Calculated properties

With r2SCAN meta-GGA, we obtain for NaI3Br3 [P1] a volume of 37.7 Å³/atom.
With HSE06 hybrid DFT, we obtain for orthorhombic gallium(I) tetrachloroaluminate [Pnma] a calculated least direct gap of 5.24 eV.
With DFT (PBEsol), we obtain for tetragonal BaCoGe₂Pt [I4̄m2] a net magnetic moment of 0.00 μB/atom.
Calculations on tetragonal AsGe₂TeTi₂ [P4mm] with r2SCAN meta-GGA yield a formation energy of -0.58 eV/atom.
With perturbation theory (r²SCAN), we obtain for tetragonal PbTiO3 [P4mm] (temperature: 300, bands: hse06, carriers: holes, doping: 19) an electronic permittivity, as AMSET was given it of 5.9.
Calculations on hexagonal BaMg₂ [P6₃/mmc] with r2SCAN meta-GGA yield a formation energy of -0.10 eV/atom. Experiment gives it a formation enthalpy of -6.4 kJ/mol (MgZn2 type (C14), 298 K).
With PBEsol, Reuss's bound at 300 K, we obtain for orthorhombic TcY₂Zr [Pnma] a Reuss bulk modulus at 300 K by PBEsol of 72.4 GPa.
Calculations on tetragonal B₄Fe₄Zn [P4̄m2] with DFT (PBEsol) yield a mean linear thermal expansion at 300 K in the full quasi-harmonic approximation by PBEsol of 9.2 10⁻⁶/K and a share of the positive part of the expansion at 300 K that modes with a negative Grüneisen parameter cancel, by PBEsol of 0.0 %.